HSE06 on r²SCAN geometries gives an O atom (bonded to 1 In and 3 Ga; 3.70 Å from the defect) at an O vacancy holding one H (charge +1; as H on metal; the missing O was bonded to 1 In and 2 Ga; nearest metals Ga at 1.9 Å, Ga at 2.0 Å, In at 2.3 Å, In at 3.3 Å and Ga at 3.5 Å) in amorphous indium gallium oxide with an atomic In:Ga ratio of 1:2 (remark: such values missed their lab check; a learned potential made the glass) a quadrupole coupling C_Q of ¹⁷O of 4.40 MHz.